Simulation summary

Within r2SCAN meta-GGA, Na3OCl (R-3) is found to have a D_calc of 2.02 g/cm³ and a cohesive energy Ec of 3.08 eV atom⁻¹.
BeGeF4 (P4/n) was studied in r2SCAN+rVV10, where its D_calc equals 3.66 g/cm³ and its cohesive energy Ec equals 4.71 eV atom⁻¹.
KAgO2 (P2_1/c) was studied in r2SCAN+rVV10, where its D_calc equals 5.01 g/cm³, its E_hull (compound itself excluded from the hull) equals 82 meV per atom and its cohesive energy Ec equals 3.19 eV atom⁻¹.
Li8Pb3 (R-3m) was studied in DFT (PBE), where its D_calc equals 5.33 g/cm³, its E_hull (compound itself excluded from the hull) equals -2 meV per atom, its cohesive energy Ec equals 2.30 eV atom⁻¹ and its density of states at the Fermi level equals 0.22 per eV per atom.
Er4Sc2O9 (C2/m) was studied in r2SCAN meta-GGA, where its D_calc equals 8.00 g/cm³ and its E_hull (compound itself excluded from the hull) equals 28 meV per atom.
Within r2SCAN meta-GGA, Ba3AsAt3 (Pmmm) is found to have a D_calc of 5.45 g/cm³ and an E_hull (compound itself excluded from the hull) of 27 meV per atom.
Ac2VTcO6 (P21/c) was studied in r2SCAN meta-GGA, where its D_calc equals 8.94 g/cm³ and its cohesive energy Ec equals 6.45 eV atom⁻¹.
CsLa2CuSe6 (C2/m) was studied in r2SCAN+rVV10, where its D_calc equals 5.35 g/cm³, its E_hull (compound itself excluded from the hull) equals 16 meV per atom and its cohesive energy Ec equals 4.47 eV atom⁻¹.
Within r2SCAN meta-GGA, LaTh2O4N (R3m) is found to have a D_calc of 9.02 g/cm³, an E_hull (compound itself excluded from the hull) of 23 meV per atom and a cohesive energy Ec of 7.48 eV atom⁻¹.
ZrNBr (R-3m) was studied in r2SCAN meta-GGA, where its D_calc equals 5.27 g/cm³, its E_hull (compound itself excluded from the hull) equals -183 meV per atom and its cohesive energy Ec equals 5.84 eV atom⁻¹.
KTaB2O6 (Pmn21) was studied in r2SCAN meta-GGA, where its D_calc equals 4.16 g/cm³, its E_hull (compound itself excluded from the hull) equals 9 meV per atom and its cohesive energy Ec equals 6.59 eV atom⁻¹.
Within DFT (PBE), NbNiAl (Cmcm) is found to have a D_calc of 6.94 g/cm³, an E_hull (compound itself excluded from the hull) of -13 meV per atom, a cohesive energy Ec of 5.52 eV atom⁻¹ and a density of states at the Fermi level of 1.09 per eV per atom.
CuAsO4 (C2/c) was studied in r2SCAN meta-GGA, where its D_calc equals 4.15 g/cm³, its E_hull (compound itself excluded from the hull) equals 57 meV per atom and its cohesive energy Ec equals 3.98 eV atom⁻¹.
RbKAuAs (P2_1/m) was studied in r2SCAN+rVV10, where its D_calc equals 5.45 g/cm³, its E_hull (compound itself excluded from the hull) equals 2 meV per atom and its cohesive energy Ec equals 2.75 eV atom⁻¹.
BiO2 (C2/c) was studied in r2SCAN meta-GGA, where its D_calc equals 9.31 g/cm³ and its E_hull (compound itself excluded from the hull) equals 1 meV per atom.
Within r2SCAN meta-GGA, Ba3EuO3Cl3 (R3) is found to have a D_calc of 4.65 g/cm³, an E_hull (compound itself excluded from the hull) of 153 meV per atom and a cohesive energy Ec of 4.91 eV atom⁻¹.
K2NaAlH5 (Cm) was studied in r2SCAN meta-GGA, where its D_calc equals 1.65 g/cm³, its E_hull (compound itself excluded from the hull) equals 30 meV per atom and its cohesive energy Ec equals 2.29 eV atom⁻¹.
Within rev-vdW-DF2, defect chalcopyrite ZnGa2Se4 (I-4) is found to have a D_calc of 5.10 g/cm³ and an E_hull (compound itself excluded from the hull) of -26 meV per atom. Measurements on it find a density of 5.21 g/cm³ (defect chalcopyrite, structure uncertain).
Zn2MoO4 (Imm2) was studied in r2SCAN+D4, where its D_calc equals 6.33 g/cm³ and its E_hull (compound itself excluded from the hull) equals 68 meV per atom.
EuPt4Ge2 (Cmmm) was studied in r2SCAN meta-GGA, where its D_calc equals 14.32 g/cm³, its cohesive energy Ec equals 5.32 eV atom⁻¹ and its density of states at the Fermi level equals 0.70 per eV per atom.
FeTi3N3 (P4/mmm) was studied in r2SCAN meta-GGA, where its D_calc equals 5.79 g/cm³, its E_hull (compound itself excluded from the hull) equals 83 meV per atom, its cohesive energy Ec equals 6.31 eV atom⁻¹ and its density of states at the Fermi level equals 0.39 per eV per atom.
Within r2SCAN+rVV10, Y(OH)2I (P21/m) is found to have a D_calc of 4.86 g/cm³, an E_hull (compound itself excluded from the hull) of 2 meV per atom and a cohesive energy Ec of 4.77 eV atom⁻¹.
Within r2SCAN+rVV10, RbAlTi2O6 (C2/m) is found to have a D_calc of 3.84 g/cm³, an E_hull (compound itself excluded from the hull) of 13 meV per atom and a cohesive energy Ec of 6.35 eV atom⁻¹.
Within r2SCAN meta-GGA, LiCu5Si2 (P4/mmm) is found to have a D_calc of 6.81 g/cm³, an E_hull (compound itself excluded from the hull) of 46 meV per atom, a cohesive energy Ec of 3.91 eV atom⁻¹ and a density of states at the Fermi level of 0.21 per eV per atom.
Within r2SCAN+U+rVV10, FeI3 (C2/m) is found to have a D_calc of 4.54 g/cm³ and an E_hull (compound itself excluded from the hull) of 113 meV per atom.
Li3SbS4 (P-43n) was studied in r2SCAN meta-GGA, where its D_calc equals 2.61 g/cm³ and its cohesive energy Ec equals 3.31 eV atom⁻¹.
Within r2SCAN meta-GGA, Cs2FeCrS4 (C2) is found to have a D_calc of 3.45 g/cm³, an E_hull (compound itself excluded from the hull) of -4 meV per atom and a cohesive energy Ec of 3.83 eV atom⁻¹.
Ra4Sr2Bi2O11 (I4/mmm) was studied in r2SCAN meta-GGA, where its D_calc equals 8.00 g/cm³ and its cohesive energy Ec equals 4.64 eV atom⁻¹.
Within r2SCAN meta-GGA, ScRu3C (Pm-3m) is found to have a D_calc of 8.96 g/cm³, an E_hull (compound itself excluded from the hull) of -9 meV per atom, a cohesive energy Ec of 6.41 eV atom⁻¹ and a density of states at the Fermi level of 0.46 per eV per atom.
KHgClF2 (Pm) was studied in r2SCAN meta-GGA, where its D_calc equals 4.89 g/cm³ and its cohesive energy Ec equals 2.79 eV atom⁻¹.
Within r2SCAN meta-GGA, SrRhPdAs2 (I-4m2) is found to have a D_calc of 7.52 g/cm³, a cohesive energy Ec of 4.22 eV atom⁻¹ and a density of states at the Fermi level of 0.68 per eV per atom.
Within r2SCAN meta-GGA, NaAgTiF6 (P-31c) is found to have a D_calc of 3.85 g/cm³, an E_hull (compound itself excluded from the hull) of 32 meV per atom and a cohesive energy Ec of 4.55 eV atom⁻¹.